Simulation summary

## cubic trimolybdenum silicide in Pm-3n, point defect Bi_{Mo}, chemical potentials bounded by the elemental phases or spontaneous vacancy formation, competing compounds not considered
RPBE on r²SCAN geometries results
remark: not checked against measurements
dissolution energy of Bi from bulk Bi (Mo-rich): 4.96 eV
dissolution energy of Bi from bulk Bi (Si-rich): 4.55 eV

## zircon-type hafnium(IV) silicate, point defect Cu_{Hf}, charge 0, spin 3/2, about Cs symmetry, nucleus: Cu with 6 O at 1.98 to 2.18 Å, part of the defect and with the most spin
r²SCAN on HSE06 geometries results
remark: not checked against measurements; a lower, rearranged state exists; the ground state is unsure
⁶³Cu NQCC (eQV_zz/h): 4.00 MHz

## wurtzite AlN in P63mc, Ca on Al's site next to Mg on Al's site, charge +1, spin 3/2, about Cs symmetry, nucleus: Al with 4 N at 1.85 to 1.95 Å, 4.08 Å from the atom with the most spin, mean of 2 alike
r²SCAN on HSE06 geometries results
remark: a state with opposed spins is lower; the ground state is unsure
quadrupole coupling constant CQ(²⁷Al): 10.3 MHz
Voronoi spin population of the atom: -0.003 electrons

## α-cristobalite SiO2(101) with 4.9 single silanols per nm², band of the rock of CH3 bonded to C (mixed with the C-C stretch of CH3 bonded to C; the 4th highest in wavenumber of 5 such; 2 modes per cell) at the reacting site after the step O-HfCl3* + tBuOH → O-HfCl2(OtBu)* + HCl (earlier: HfCl4 binds at O-H and loses Cl as HCl), 1.6 nm² cell
r²SCAN+rVV10 results
remark: not checked against measurements; the product may have lower forms
IR intensity per cell with the field normal to the surface: 8.5 km/mol

## amorphous oxide with a metal composition of In:Ga:Zn = 2:1:2, O atom (bonded to 2 In and 1 Zn; 2.94 Å from the defect) at an O vacancy (charge +2; the missing O was bonded to 2 In and 1 Zn; nearest metals In at 2.2 Å, In at 2.3 Å, Zn at 2.5 Å, Zn at 2.9 Å and Ga at 3.5 Å)
r2SCAN results
remark: such values missed their lab check; a learned potential made the glass
C_Q (e²qQ/h) of ¹⁷O: 5.61 MHz
EFG asymmetry parameter η: 0.49

## surface reaction Ni(CH2CHCH2)2(ads) → Ni(CH2CHCH2)(CH2CHCH)(ads) + H(ads) on NiSi(111) (Ni/Si termination, Ni precoverage 7.8 nm⁻²), slab cell with a surface area of 1.16 nm²
r²SCAN+rVV10//rev-vdW-DF2 results
remark: the same calculation in rev-vdW-DF2 missed its lab check on clean surfaces' barriers; the barrier may be far too high, as the path may not begin at the reactant's lowest pose; a lower path, on which other bonds change too, may exist
TS energy vs. gas-phase reactant: -3.37 eV

## Lu-substituted polar orthorhombic Hf0.5Zr0.5O2 with Lu on 6.25% of cation sites and 1.56% of the O sites vacant to compensate it, on a (001) polar-phase template at -2% epitaxial strain, in its own energetically favored orientation, one Hf15Zr15Lu2O63 quasirandom configuration
r²SCAN+rVV10 results
remark: not checked against measurements
shortest pseudocubic lattice parameter: 4.950 Å
median of the three pseudocubic lattice parameters: 5.150 Å
largest pseudocubic lattice parameter: 5.279 Å

## beta-gallium sesquioxide in C2/m, (C_{O} + v_{O}) complex, O sites: CN = 3 to Ga, d_avg = 1.91 Å, and CN = 4 to Ga, d_avg = 2.01 Å, M = 0 μB (q = 0), 1 μB (q = -1)
HISS results
remark: one charge is never the lowest (negative U); one vibration describes it poorly; such barriers missed their lab check, and real ones can be far lower
Eb,n (classical, CC diagram, q = 0 before capture): 0.37 eV